## amorphous In-Zn oxide (In:Zn = 1:3), Zn atom (bonded to 5 O at 1.94 to 2.22 Å), defect-free, quenched sample 2
r2SCAN with semicore states results
remark: such values missed their lab check; a learned potential made the glass
quadrupole coupling C_Q of ⁶⁷Zn: -10.6 MHz

## unsupported (100) nanosheet comprising 4 cationic layers of orthorhombic Pca21-Hf0.5Zr0.5O2, polar axis: c, cation order: alternating Hf/Zr planes, in-plane lattice: relaxed, areas: as cut, adsorbates: none, face labels: by as-cut polarization
r2SCAN+rVV10 results
remark: not checked against measurements; the film left that phase as it relaxed, and what it became depends on the search; the k-mesh can miss a band edge
ionisation energy (polarization's positive face): 8.47 eV
ionisation energy (polarization's negative face): 8.47 eV
electron affinity (polarization's positive face): 3.88 eV
electron affinity (polarization's negative face): 3.88 eV
calculated band gap (counting any surface states): 4.59 eV

## gaseous HfI4 in the saturated vapor over solid HfI4, chain structure, space group C2/c, 4 formula units per primitive cell
rev-vdW-DF2 results
remark: this method missed its lab check on differences between like compounds; melting and decomposition are ignored; the crystal's vibrations may need more k-points; this functional's sublimation energies depend on the pseudopotentials
mole fraction (at the temperature where the vapor pressure is 1 Torr): 1

## interstitial Cl in amorphous In-Ga oxide (In:Ga = 3:1), charge -1, as a chloride ion, with Cl bonded to In at 2.58 Å, In at 2.63 Å, In at 2.69 Å, In at 2.95 Å
r2SCAN meta-GGA results
remark: a learned potential made the glass
highest harmonic wavenumber of the defect's atoms, with the host held: 244 cm-1
Bader charge of that Cl: -0.66 e

## α-cristobalite SiO2(101) surface with 4.9 single silanol groups/nm², reaction O-SiH2(NEt2)* + H → O-SiH2(NEtCHMe)* + H2 (hydrogen abstraction by a radical; following O-H* + SiH2(NEt2)2 → O-SiH2(NEt2)* + HNEt2; the grafted Si is bonded to one O of the surface), computational cell spanning 1.63 nm^2
rev-vdW-DF2//r2SCAN+rVV10 results
remark: not checked against measurements
activation barrier (from the adsorbed state): -0.03 eV
transition-state energy (relative to the separated reactants): -0.11 eV
reverse barrier (from the adsorbed products): 0.53 eV
overall barrier (largest rise from any state to a later one, desorption included): 0.05 eV

## amorphous HfO2 surface bearing 6.7 OH groups per nm², reaction O-[C3H9Si]* + HfI4 → O-HfI3* + [C3H9Si]I at a full inhibitor layer of (dimethylamino)trimethylsilane (bound by SiMe3(NMe2) + H* → SiC3H9* + C2H7N; 2.5 per nm²), less one molecule per cell,, 1.19 nm² supercell, gas pressure 10 Pa
transition-state theory on HSE06-D3(BJ)//r2SCAN+rVV10 results
remark: not checked against measurements; one patch of a glass that a learned potential made; with estimated vibrations
log10 of the rate constant of the reaction from the adsorbed state in s⁻¹ (250 °C): -2.1

## gas-phase reaction Hf(NiPr2)(OMe)3 → Hf(OMe)3 + NiPr2
a collision-limit estimate on PBE0-D3(BJ) results
remark: not checked against measurements
log10 of an upper bound on the high-pressure rate constant in s⁻¹ (200 °C): -17.7
log10 of an upper bound on the high-pressure rate constant in s⁻¹ (300 °C): -10.7
log10 of an upper bound on the high-pressure rate constant in s⁻¹ (400 °C): -5.9

## interstitial Ni in organosilicate glass (SiCOH) with a CH3/Si ratio of 2/3, q = -1, EF = Eg/2 above the VBM, average of the lowest-energy sites of all cells
r2SCAN meta-GGA results
remark: not checked against measurements; the glass is a bond-switching model
solution energy (against bulk Ni): 4.88 eV
solution energy (against a free Ni atom): 0.29 eV

## polar orthorhombic (Pca21) ZrO2 with Sm on 6.25% of the cation sites and compensating vacancies on 1.56% of the O sites, stress-free, one quasi-random Zr30Sm2O63 cell
HSE06 hybrid DFT results
remark: not checked against measurements
Hill bulk modulus: 198 GPa
Hill shear modulus: 97 GPa

## monolayer HfSe2 on monolayer GaSe in antiparallel AbbA BaC stacking, atomic planes listed from the bottom, A/B/C for anions, layers strained to share one in-plane unit cell
rev-vdW-DF2 results
remark: not checked against measurements; sensitive to the choice of valence shells
interlayer spacing between the facing atomic planes: 3.219 Å

## ZrO2:(Y,F) in the polar Pca2₁ phase, 3.12% cation-site Y and 1.56% anion-site F, zero external stress, one Zr31YO63F SQS supercell, one domain, index 1 for the long axis and 3 for the polar axis, pointing along P relative to fluorite
GGA-PBEsol results
remark: not checked against measurements
piezoelectric constant d33: -2.4 pm/V
piezoelectric constant d31: -2.3 pm/V
piezoelectric constant d32: -3.0 pm/V
piezoelectric constant d15: -3.1 pm/V
piezoelectric constant d24: 9.5 pm/V
piezoelectric constant d33,f of a clamped film (along c): -4.17 pm/V

## a-InGaZnO4 at a low density of 4.75 g/cm³, Zn atom (bonded to 4 O; to 5 O without the defect; 2.07 Å from the defect) at an O vacancy (charge 0; the missing O was bonded to 1 In, 1 Ga and 2 Zn; nearest metals Zn at 2.1 Å, Ga at 2.2 Å, In at 2.3 Å, Zn at 2.4 Å and Zn at 3.0 Å)
HSE06 on r2SCAN geometries results
remark: such values missed their lab check; a learned potential made the glass
quadrupole coupling C_Q of ⁶⁷Zn: -20.0 MHz

## 2H-phase WS2 (P63/mmc) with 3.12% Ta-for-W substitution (dopant concentration 5.7×10²⁰ cm⁻³), bulk layered host at its undoped r2SCAN+rVV10 lattice constants, regularly spaced neutral dopants, without spin-orbit effects
LAK on r2SCAN+rVV10 geometries results
remark: the same calculation in HSE06 missed its lab check
optical effective mass of the holes: 0.758 m_e
unscreened plasma energy: 1.02 eV

## CHCHCHCCCO adsorbed on the Ru(10-11) surface
rev-vdW-DF2 results
net Bader charge on the adsorbate: -1.27 e
work function change on adsorption (one adsorbate per 0.93 nm²): -0.34 eV
highest harmonic wavenumber of the adsorbate: 3064 cm-1

## Al(CH3CH(CH2)CH3)I2 adsorbed on Al-terminated θ-CuAl2(001)
detailed balance with unit sticking on rev-vdW-DF2 results
remark: this method missed its lab check on binding energies
log10 of the desorption rate constant in s⁻¹ (200 °C): -3.5
log10 of the desorption rate constant in s⁻¹ (300 °C): 0.2
log10 of the desorption rate constant in s⁻¹ (400 °C): 2.8

## a stack of monoclinic HfO2(010) between TiN(001) electrodes with 7.5 more O per nm²
LAK results
remark: one small model of the interface
number of Bader electrons gained by the electrode per interface area: -8.46 per nm²